DFT results

| compound | symmetry | functional | result | experimental value |
|---|---|---|---|---|
| SrNiO3 | Pnma | r2SCAN+rVV10 | ρ 5.45 g/cc; energy relative to the most stable decomposition products -79 meV per atom; atomisation energy per atom 5.09 eV/atom | - |
| Li2V7Si4S16 | P1 | r2SCAN+rVV10 | ρ 3.15 g/cc; energy relative to the most stable decomposition products 32 meV per atom; atomisation energy per atom 4.78 eV/atom | - |
| MgMn2O3 | P-3m1 | r2SCAN+U | ρ 4.84 g/cc; energy relative to the most stable decomposition products 16 meV per atom | - |
| 3R-AgRhO₂ | - | DFT-r2SCAN | ρ 7.91 g/cc; energy relative to the most stable decomposition products -1 meV per atom; atomisation energy per atom 4.22 eV/atom | - |
| HfTi₂Ru₂Ir | P3̄m1, trigonal | DFT-r2SCAN | ρ 12.04 g/cc; energy relative to the most stable decomposition products 64 meV per atom; atomisation energy per atom 6.75 eV/atom; DOS at EF 0.53 per eV per atom | - |
| NiPd₁₁Zn₄ | P4̄2m, tetragonal | DFT-r2SCAN | ρ 10.81 g/cc; energy relative to the most stable decomposition products 59 meV per atom; atomisation energy per atom 3.78 eV/atom; DOS at EF 0.54 per eV per atom | - |
| AgScTi₂Te₆ | P3̄1m, trigonal | DFT-r2SCAN | ρ 6.04 g/cc; energy relative to the most stable decomposition products 26 meV per atom; atomisation energy per atom 3.83 eV/atom; DOS at EF 0.25 per eV per atom | - |
| Sc₂Ru₃Si | R3̄m, rhombohedral | DFT-r2SCAN | ρ 7.39 g/cc; atomisation energy per atom 5.88 eV/atom; DOS at EF 0.71 per eV per atom | - |
| trivanadium heptoxide (V₃O₇) | C2, monoclinic | DFT-r2SCAN | ρ 3.98 g/cc; energy relative to the most stable decomposition products 62 meV per atom; atomisation energy per atom 5.86 eV/atom; DOS at EF 0.23 per eV per atom | V3O7 (C2/c): density = 3.61 g/cm³ |
| LiVIr₂ | Fm3̄m, cubic | r2SCAN+rVV10 | ρ 14.56 g/cc; energy relative to the most stable decomposition products -88 meV per atom; atomisation energy per atom 5.97 eV/atom; DOS at EF 0.10 per eV per atom | - |
| Ni₂PdPt₆ | P3̄1m, trigonal | DFT-r2SCAN | ρ 17.74 g/cc; energy relative to the most stable decomposition products 10 meV per atom; atomisation energy per atom 5.37 eV/atom; DOS at EF 0.76 per eV per atom | - |
| anti-CdCl2-type caesium oxide | R3̄m, rhombohedral | r2SCAN+rVV10 | ρ 4.89 g/cc; energy relative to the most stable decomposition products -151 meV per atom; atomisation energy per atom 2.66 eV/atom | density = 4.68 g/cm³, cohesive energy = 2.47 eV per atom (atomization enthalpy at 298 K, from measured heats, thermochemical cycle) |
| CsCuTiSeS₂ | P2₁, monoclinic | r2SCAN+rVV10 | ρ 4.02 g/cc; energy relative to the most stable decomposition products 14 meV per atom; atomisation energy per atom 4.39 eV/atom | - |
| VP2O6 | C2/c | DFT-r2SCAN | ρ 3.33 g/cc; energy relative to the most stable decomposition products 40 meV per atom; atomisation energy per atom 5.53 eV/atom | - |
| GaIr₂O₆ | P4₂/mnm, tetragonal | DFT-r2SCAN | ρ 9.77 g/cc; energy relative to the most stable decomposition products -17 meV per atom; atomisation energy per atom 5.03 eV/atom; DOS at EF 0.36 per eV per atom | - |
| Ag₃NbS₄ | P4̄3m, cubic | r2SCAN+rVV10 | ρ 4.21 g/cc; energy relative to the most stable decomposition products 41 meV per atom; atomisation energy per atom 4.08 eV/atom | - |
| CsIn₂Sb₃ | Pm, monoclinic | r2SCAN+rVV10 | ρ 5.12 g/cc; energy relative to the most stable decomposition products 60 meV per atom; atomisation energy per atom 2.73 eV/atom; DOS at EF 0.08 per eV per atom | - |
| Ti₃TaAl₂ | P6̄m2, hexagonal | DFT-r2SCAN | ρ 6.32 g/cc; energy relative to the most stable decomposition products 57 meV per atom; atomisation energy per atom 5.16 eV/atom; DOS at EF 0.78 per eV per atom | - |
| strontium cerate (SrCeO₃) | Pnma, orthorhombic | DFT-PBEsol | ρ 5.86 g/cc; energy relative to the most stable decomposition products 28 meV per atom | density = 5.854 g/cm³ (perovskite, from unit-cell volume) |
| ordered Ga₀.₅Al₀.₅AsO₄ | P1̄, triclinic | r2SCAN+rVV10 | ρ 5.75 g/cc; energy relative to the most stable decomposition products 19 meV per atom; atomisation energy per atom 4.93 eV/atom | - |
| TaGaSi | Fdd2 | DFT-r2SCAN | ρ 10.07 g/cc; energy relative to the most stable decomposition products 76 meV per atom; atomisation energy per atom 5.46 eV/atom; DOS at EF 0.27 per eV per atom | - |
| TiTa₂Co₃Si₂P | Imm2, orthorhombic | r2SCAN+rVV10 | ρ 8.82 g/cc; energy relative to the most stable decomposition products 125 meV per atom; atomisation energy per atom 6.22 eV/atom | - |
| SrCaRu₂Al₂B | I4mm, tetragonal | DFT-r2SCAN | ρ 4.53 g/cc; energy relative to the most stable decomposition products 42 meV per atom; atomisation energy per atom 4.73 eV/atom; DOS at EF 0.41 per eV per atom | - |
| lithium arsenate (Li₃AsO₄) | Pmn2₁, orthorhombic | r2SCAN+rVV10 | ρ 3.24 g/cc; energy relative to the most stable decomposition products -146 meV per atom; atomisation energy per atom 4.53 eV/atom | density = 3.07 g/cm³ (orthorhombic, 288 K) |